Computed values

| compound | functional | result |
|---|---|---|
| Pb hopping along O-Si⁴⁺-O at a Si(110)/SiO2 interface, model A (around 40: Si-O-Si 160° and 117°) at -0.1% strain | PET-MAD (a learned potential) | formation energy with the atom's chemical potential taken in crystalline Si 3.36 eV; energy difference for the hop (final minus initial) -0.779 eV |
| insertion channel of the Al(CH3) + H3Si-F reaction | MP2 (Psi4) | E(separated reactants) − E(complex) 7.91 kJ/mol; energy barrier of the insertion reaction 34.85 kJ/mol; energy of reaction -175.75 kJ/mol |
| insertion of AlF into the H3Si–PH2 bond | MP2 (Psi4) | E(separated reactants) − E(complex) 8.95 kJ/mol; energy barrier of the insertion reaction 101.65 kJ/mol; energy of reaction -83.57 kJ/mol |
| arsenic dopant replacing silicon at site 4 of plane 1, next to 3 Ti, 1 Ge and 2 Si atoms, at the interface between Si0.5Ge0.5 and amorphous Ti0.50(Si,Ge)0.50 (sample 21) | r2SCAN (VASP, relaxed) | segregation energy relative to the bulk -0.96 eV; change in electron Schottky barrier height -0.103 eV; change in volume relative to the undoped structure 3.89 Å^3 |
| C in a void on the film side of the a-Ti0.50Si0.50/Si interface (sample 17, site 3, coordinated by 3 Ti and 3 Si) | r2SCAN (VASP, relaxed) | segregation energy relative to the bulk -0.885 eV; change in electron Schottky barrier height 0.00783 eV; change in volume relative to the undoped structure 0.211 Å^3 |
| Sb replacing Si in atomic layer 4 of the interface between amorphous Ti0.50(Si,Ge)0.50 and Si0.5Ge0.5 (site 1, coordinated to 1 Ge and 3 Si, wide sample 6) | a tunnelling model on HSE06+SOC | base-10 logarithm of the contact resistivity in Ω·cm² -9.14 |
| O–Si⁴⁺–O migration pathway for Ca around site 1 of amorphous SiO2 sample A (Si–O–Si angles of 119° and 138°) | HSE06 | energy difference for the hop (final minus initial) 0.0994 eV; migration barrier height ΔE_m 0.0994 eV |
| oxygen on Ir(111), after 10 L of O2 at 450 K | kinetic Monte Carlo on r2SCAN (VASP) | oxygen coverage 0.24 ML |
| C2F4 leaving HF2Si-CF2CF3 | OrbMol (a learned potential, on PBE0 structures) | activation energy 1.848 eV; ΔE_rxn -0.141 eV |
| Σ11(113) grain boundary in Cu with substitutional S at the loose site in a 3-fold supercell | LDA (Quantum ESPRESSO, on a learned potential's structure) | segregation energy normalised per defect -0.18 eV |
| O_ads on Co(0001) (O2 dose 10 L, dosing temperature 300 K) | kinetic Monte Carlo on PET-MAD (a learned potential) | oxygen coverage 0.67 ML |
| B hopping along Si⁰-Sn(for Si²⁺)-O at a Si(001)/SiO2 interface, model A (entry 32: Si-Si 2.36 Å, Si-O-Si 142°) | PET-MAD (a learned potential) | formation energy with the atom's chemical potential taken in crystalline Si 2.61 eV; energy difference for the hop (final minus initial) -0.759 eV |